Computed values

amorphous oxide of In and Zn in the atomic ratio 5:1, In atom (bonded to 6 O at 2.12 to 2.40 Å), defect-free, quenched sample 7; r2SCAN with semicore states (remark: such values missed their lab check, which had only other elements; a learned potential made the glass; the sign means little, as η is near 1); indium-115 quadrupolar coupling C_Q: 246 MHz
amorphous InGaZnO₄ cooled from the melt at 3 K/ps, In atom (bonded to 6 O; to 7 O without the defect; 3.11 Å from the defect) at an O vacancy (charge 0; the missing O was bonded to 2 In and 1 Ga; nearest metals In at 1.4 Å, In at 2.3 Å, Ga at 2.4 Å, In at 3.1 Å and Zn at 3.2 Å); HSE06 on r2SCAN geometries (remark: such values missed their lab check, which had only other elements; a learned potential made the glass; the sign means little, as η is near 1); indium-115 quadrupolar coupling C_Q: -172 MHz
amorphous oxide of In and Ga in the atomic ratio 2:1, In atom (bonded to 5 O; to 6 O without the defect; 2.39 Å from the defect) at an O vacancy (charge 0; the missing O was bonded to 2 In and 1 Ga; nearest metals In at 1.7 Å, Ga at 1.9 Å, In at 2.4 Å, In at 3.4 Å and In at 3.4 Å); HSE06 on r2SCAN geometries (remark: such values missed their lab check, which had only other elements; a learned potential made the glass; it may ionize in a larger cell; the sign means little, as η is near 1); indium-115 quadrupolar coupling C_Q: -279 MHz
amorphous multicomponent oxide with In, Ga and Zn cations in a mole ratio of 2:1:3, In atom (bonded to 6 O; to 5 O without the defect; 3.64 Å from the defect) at interstitial H (charge -1; as a hydroxyl; nearest metals Zn at 2.5 Å, Ga at 2.7 Å, Zn at 2.7 Å, In at 2.9 Å and In at 2.9 Å); LAK on r2SCAN geometries (remark: such values missed their lab check, which had only other elements; a learned potential made the glass; it may ionize in a larger cell; metals trap two of the electrons, and in HSE06 such forms are almost never as stable as charge +1; includes a lasting rearrangement of the glass); indium-115 quadrupolar coupling C_Q: -169 MHz
amorphous multicomponent oxide with In, Ga and Zn cations in a mole ratio of 10:1:1, In atom (bonded to 6 O; 3.37 Å from the defect) at two interstitial H from a split H2 (charge 0; as one H on metal and a hydroxyl; the metals nearest to either H are In at 1.9 Å, In at 2.0 Å, In at 2.5 Å, In at 2.6 Å and In at 2.7 Å); HSE06 on r2SCAN geometries (remark: such values missed their lab check, which had only other elements; a learned potential made the glass); indium-115 quadrupolar coupling C_Q: -94 MHz
amorphous oxide of In and Ga in the atomic ratio 3:1, In atom (bonded to 6 O at 2.01 to 2.37 Å), defect-free, quenched sample 6; LAK on r2SCAN geometries (remark: such values missed their lab check, which had only other elements; a learned potential made the glass); indium-115 quadrupolar coupling C_Q: -249 MHz
In₂O₃ with an amorphous structure, In atom (neighbours O at 2.05, 2.06, 2.19 and 2.45 Å; H at 1.83 Å; nearest metal In at 3.12 Å; 1.83 Å from the defect) at an O vacancy holding one H (charge +1; as H on metal; the missing O was bonded to 4 In; nearest metals In at 2.0 Å, In at 2.3 Å, In at 2.4 Å, In at 2.8 Å and In at 4.0 Å); HSE06 on r2SCAN geometries (remark: such values missed their lab check, which had only other elements; a learned potential made the glass); indium-115 quadrupolar coupling C_Q: -294 MHz; EFG asymmetry parameter η: 0.42
amorphous oxide of In and Zn in the atomic ratio 2:1, In atom (bonded to 5 O; 3.93 Å from the defect) at an O vacancy (charge +2; the missing O was bonded to 2 In and 2 Zn; nearest metals Zn at 2.0 Å, In at 2.2 Å, Zn at 2.3 Å, In at 2.4 Å and In at 3.6 Å); r2SCAN (remark: such values missed their lab check, which had only other elements; a learned potential made the glass; includes a lasting rearrangement of the glass); indium-115 quadrupolar coupling C_Q: 165 MHz; EFG asymmetry parameter η: 0.32
amorphous In-Ga-Zn oxide (In:Ga:Zn = 3:1:1), In atom (neighbours O at 2.06, 2.07, 2.29, 2.40 and 2.49 Å; H at 1.83 Å; nearest metal Ga at 2.99 Å; 1.83 Å from the defect) at interstitial H (charge -1; as H on metal; nearest metals In at 1.8 Å, In at 2.3 Å, In at 2.7 Å, In at 3.0 Å and Ga at 3.2 Å); LAK on r2SCAN geometries (remark: such values missed their lab check, which had only other elements; a learned potential made the glass; usually not the lowest form at this charge); indium-115 quadrupolar coupling C_Q: 341 MHz; EFG asymmetry parameter η: 0.81
amorphous In-Zn oxide (In:Zn = 1:3), In atom (bonded to 5 O; to 4 O without the defect; 2.82 Å from the defect) at two interstitial H from a split H2 (charge 0; as one H on metal and a hydroxyl; the metals nearest to either H are Zn at 1.6 Å, Zn at 1.7 Å, Zn at 2.5 Å, Zn at 2.5 Å and In at 2.7 Å); LAK on r2SCAN geometries (remark: such values missed their lab check, which had only other elements; a learned potential made the glass; includes a lasting rearrangement of the glass); indium-115 quadrupolar coupling C_Q: -141 MHz
amorphous In-Ga-Zn oxide (In:Ga:Zn = 1:1:2), In atom (bonded to 6 O at 2.07 to 2.44 Å), defect-free, quenched sample 7; LAK on r2SCAN geometries (remark: such values missed their lab check, which had only other elements; a learned potential made the glass); indium-115 quadrupolar coupling C_Q: 243 MHz
amorphous In-Ga-Zn oxide (In:Ga:Zn = 4:1:1), In atom (bonded to 4 O and 1 H; to 5 O without the defect; 2.17 Å from the defect) at an O vacancy holding one H (charge +1; as H on metal; the missing O was bonded to 3 In; nearest metals In at 2.1 Å, In at 2.2 Å, In at 2.2 Å, In at 3.0 Å and In at 3.5 Å); r2SCAN (remark: such values missed their lab check, which had only other elements; a learned potential made the glass); indium-115 quadrupolar coupling C_Q: -233 MHz; EFG asymmetry parameter η: 0.60
amorphous oxide of In and Zn in the atomic ratio 1:1, In atom (bonded to 5 O; 3.79 Å from the defect) at interstitial H (charge -1; as H on metal; nearest metals Zn at 1.6 Å, In at 2.0 Å, Zn at 2.4 Å, Zn at 2.7 Å and Zn at 3.1 Å); HSE06 on r2SCAN geometries (remark: such values missed their lab check, which had only other elements; a learned potential made the glass; usually not the lowest form at this charge; includes a lasting rearrangement of the glass); indium-115 quadrupolar coupling C_Q: 188 MHz
amorphous In-Zn oxide (In:Zn = 1:2), In atom (with a share of the trapped electrons; neighbours O at 2.10, 2.13, 2.17 and 2.18 Å; nearest metal In at 2.91 Å; 2.94 Å from the defect) at interstitial H (charge -1; as a hydroxyl; nearest metals Zn at 2.5 Å, Zn at 2.6 Å, Zn at 2.7 Å, Zn at 2.8 Å and Zn at 2.9 Å); LAK on r2SCAN geometries (remark: such values missed their lab check, which had only other elements; a learned potential made the glass; it may ionize in a larger cell; metals trap two of the electrons, and in HSE06 such forms are almost never as stable as charge +1; includes a lasting rearrangement of the glass; the sign means little, as η is near 1); indium-115 quadrupolar coupling C_Q: 110 MHz; EFG asymmetry parameter η: 0.96
amorphous In-Ga oxide (In:Ga = 1:1), In atom (bonded to 6 O at 2.05 to 2.43 Å) (the higher in coupling of 2 such), defect-free, quenched sample 7; r2SCAN with semicore states (remark: such values missed their lab check, which had only other elements; a learned potential made the glass); indium-115 quadrupolar coupling C_Q: -224 MHz
amorphous oxide of In and Ga in the atomic ratio 1:2, In atom (bonded to 5 O; 3.06 Å from the defect) at interstitial H (charge -1; as H on metal; nearest metals Ga at 1.6 Å, Ga at 2.0 Å, Ga at 2.9 Å, Ga at 3.0 Å and In at 3.1 Å); r2SCAN (remark: such values missed their lab check, which had only other elements; a learned potential made the glass; usually not the lowest form at this charge); indium-115 quadrupolar coupling C_Q: -148 MHz; EFG asymmetry parameter η: 0.34